Simulation summary

- NiRh6Pd (space group #12): r²SCAN Ni 3d PDOS at EF (states/eV/Ni atom) 1.23, Rh 4d PDOS at EF (states/eV/Rh atom) 1.16, Pd 4d PDOS at EF (states/eV/Pd atom) 0.89
- AcPtBr (space group #164): r²SCAN+rVV10 Pt–Pt nearest-neighbor distance 2.70 angstrom, nearest-neighbour bond length d(Pt–Ac) 3.06 angstrom, nearest-neighbour bond length d(Ac–Br) 3.22 angstrom
- Rb4In2S5 (space group #2): r²SCAN+rVV10 elastic modulus c11 28.1 GPa, elastic modulus c12 16.2 GPa, elastic modulus c13 15.4 GPa, elastic modulus c22 38.3 GPa, elastic modulus c23 14.3 GPa, elastic modulus c33 43.2 GPa
- NiFe3Sn2(PO4)6 (space group #146): r²SCAN+U μ0M 0.053 T
- Mg2TiPd3 (space group #65): r²SCAN Vzz(Ti) 0.33 ×10²¹ V/m², quadrupole asymmetry parameter for titanium 0.20, Ti quadrupolar coupling constant CQ (absolute value) 1.98 MHz, highest nuclear quadrupole resonance frequency of titanium 0.422 MHz
- Sr2Ca2Bi2S (space group #139): r²SCAN+rVV10 shifted to the HSE06 gap static index of refraction (electronic only) 3.09, electronic dielectric constant 9.56, RI at 589 nm 3.77, double refraction at long wavelengths 0.140, birefringence at a wavelength of 589 nm 0.069, photon energy at which the direct absorption coefficient reaches 1 μm⁻¹ 1.37 eV
- ZrMn4P2 (space group #136): r²SCAN reflectance at 450 nm 50 %, reflectance at 550 nm 52 %, reflectance at 633 nm 54 %, reflectance at 650 nm 55 %
- C6H20N2O8P2 (space group #14): HSE computed bandgap 7.8 eV
- YTiNi2 (space group P4/mmm): r²SCAN σ_abs/V for a small spherical nanoparticle in water at λ = 400–700 nm 15 μm²/μm³, σ_abs/V for a small spherical nanoparticle in water at λ = 700–1350 nm 6.4 μm²/μm³
- Fe2RhIr6 (space group #2): r²SCAN average Bader charge of Fe 0.77 e, average Bader charge of Rh 0.00 e, average Bader charge of Ir -0.26 e
- Cs5RuO4F2 (space group Amm2): HSE computed direct gap Eg^dir 1.79 eV
- Mg3CuZn8 (space group #160): r²SCAN σ_abs/V for a small spherical nanoparticle in water at λ = 400–700 nm 6.9 μm²/μm³, σ_abs/V for a small spherical nanoparticle in water at λ = 700–1350 nm 2.7 μm²/μm³
- Li2Cr2O7·2H2O (space group #9): r²SCAN shifted to the HSE06 gap refractive index (589 nm, 47° from c) 1.84, b-axis refractive index at 589 nm 1.89, refractive index at 589 nm in a direction 37° from the a axis 1.94
- ZrPd6Pt (space group #123): r²SCAN 4d-projected electron count per Zr site in the occupied bands 2.7, barycentre of the filled part of the Zr 4d band referenced to the Fermi energy -3.11 eV, 4d-projected electron count per Pd site in the occupied bands 9.3, barycentre of the filled part of the Pd 4d band referenced to the Fermi energy -2.77 eV, 5d-projected electron count per Pt site in the occupied bands 9.1, barycentre of the filled part of the Pt 5d band referenced to the Fermi energy -2.51 eV
- AuGe(PO4)2 (space group #12): r²SCAN 5d-projected electron count per Au site in the occupied bands 9.2, centre of gravity of the occupied Au 5d states with respect to the top of the valence band -2.26 eV, 4s-projected electron count per Ge site in the occupied bands 0.6, centre of gravity of the occupied Ge 4s states with respect to the top of the valence band -10.46 eV, 4p-projected electron count per Ge site in the occupied bands 1.0, centre of gravity of the occupied Ge 4p states with respect to the top of the valence band -7.39 eV
- K3Ho3US8 (space group #166): r²SCAN+rVV10 ΔE to next VB (same spin) 0.05 eV
- Ca2Ir2In (space group C2/c): r²SCAN average volume per atom 22 Å^3/atom
- CsErS2 (space group P63/mmc): r²SCAN+rVV10 energy separation between the two highest valence bands 0.00 eV
- MgZrPd6 (space group P4/mmm): r²SCAN interband imaginary permittivity ε″ at 0.5 eV 36, interband imaginary permittivity ε″ at 0.75 eV 32, interband imaginary permittivity ε″ at 1 eV 17, interband imaginary permittivity ε″ at 1.25 eV 15, interband imaginary permittivity ε″ at 1.5 eV 17, interband imaginary permittivity ε″ at 2 eV 37
- Sc3NiPd2 (space group #164): r²SCAN average volume per atom 17 Å^3/atom
- Y3ScO6 (space group #36): HSE computed direct gap Eg^dir 5.39 eV, computed band gap with SOC 5.39 eV
- Ra4US6 (space group R-3c): r²SCAN+rVV10 average Bader charge of Ra 1.51 e, average Bader charge of U 2.06 e, average Bader charge of S -1.35 e
- Y3GeC (space group Pnma): r²SCAN Drude plasma frequency 1.66 eV, vF,rms 2.26 ×10⁵ m/s, product of resistivity and mean free path 44.3 ×10⁻¹⁶ Ω m², lowest plasma frequency ωp 1.51 eV, Drude plasma energy (maximum over directions) 1.78 eV, ρ × λ (best axis) 38.3 ×10⁻¹⁶ Ω m²
- Y2Au2Sn (space group #127): r²SCAN shear elastic modulus 38.5 GPa, Young's modulus E 101 GPa, Poisson's ratio ν 0.31, density 9.78 g/cm3, modulus of hydrostatic compression 90.5 GPa, universal anisotropy index A^U 0.24